{"formula": "GaCr3N", "sg": "Cmcm", "xc": "GGA-PBEsol", "remark": "doubtful", "mean density of states in a window of roughly ±0.2 eV centred on E_F [states/eV per atom]": 0.990, "electron spin polarization in an energy window around E_F [%]": -9.79, "Hill-averaged shear modulus G_H [GPa]": 95.85, "isotropic Young's modulus in the Voigt–Reuss–Hill (VRH) scheme [GPa]": 239.7, "maximum site-projected spin moment [μ_B]": 0.773, "ν_VRH": 0.250}